HSE06 gives a (110) film of SrTl (about 8 Å thick, with Li for the outermost Sr) a DOS within ~0.2 eV of EF of 0.581 states/eV per atom.
HSE06 predicts that Mg3Y3PtSi2 (P-62m, #189) has a DOS within ~0.2 eV of EF of 0.245 states/eV per atom.
LDA predicts that a (001)-oriented film of strontium monogermanide (film thickness ~10 Å) (remark: doubtful) has a DOS within ~0.2 eV of EF of 0.445 states/eV per atom.
HSE12 predicts that the (10-11) surface of hexagonal ZrO (P-62m) (10.4 Å film) has a DOS within ~0.2 eV of EF of 0.115 states/eV per atom.
PBEsol gives Nb4InTe4Se4(001) (F-43m, #216) (thickness t = 11.0 Å) a DOS within ~0.2 eV of EF of 0.399 states/eV per atom.
r²SCAN+rVV10 gives CrNi2 (I4/mmm) a DOS within ~0.2 eV of EF of 1.097 states/eV per atom and an average vF of 2.970 10⁵ m/s.
PBEsol gives a (110) film of CaScZnGa (about 7 Å thick) a DOS within ~0.2 eV of EF of 0.645 states/eV per atom.
r2SCAN gives IrCo(001) (I41/amd, #141) (thickness t = 9.3 Å) a DOS within ~0.2 eV of EF of 1.081 states/eV per atom, a spin polarization near the Fermi level of -19.64 % and a largest on-site spin moment of 2.018 μB.
r2SCAN gives RuAl12(001) (Im-3, #204) (thickness t = 7.5 Å) a DOS within ~0.2 eV of EF of 0.376 states/eV per atom.
PBEsol gives the (001) surface of MgScZn3 (Cmcm) (4.3 Å film) a DOS within ~0.2 eV of EF of 0.887 states/eV per atom.
LDA predicts that face-centered cubic zirconium(110) (thickness t = 4.7 Å) has a DOS within ~0.2 eV of EF of 1.673 states/eV per atom.
HISS+SOC predicts that a (11-20)-oriented film of YScAu2Ga2 (roughly 9 Å in thickness, outermost Au sites occupied by Cu) has a DOS within ~0.2 eV of EF of 0.328 states/eV per atom.
PBEsol gives TmAu2 (I4/mmm, #139) a DOS within ~0.2 eV of EF of 3.084 states/eV per atom, an average vF of 0.862 10⁵ m/s, a spin polarization near the Fermi level of -87.44 % and a largest on-site spin moment of 1.435 μB.
N12 gives CuSn4(101) (P4/nbm, #125) (thickness t = 6.4 Å) a DOS within ~0.2 eV of EF of 0.467 states/eV per atom.
PBEsol gives Y3Sc7 (C2/m, #12) a DOS within ~0.2 eV of EF of 1.767 states/eV per atom, a G_Hill of 23.88 GPa, a polycrystalline Young's modulus (Hill) of 61.71 GPa, a Poisson's ratio (Hill) of 0.292, a longitudinal wave speed cL in a polycrystal of 4.649 km/s and a vt (polycrystal) of 2.520 km/s.
PBEsol predicts that BaMg2Au(11-20) (R3m, #160) (thickness t = 4.8 Å) has a DOS within ~0.2 eV of EF of 0.685 states/eV per atom.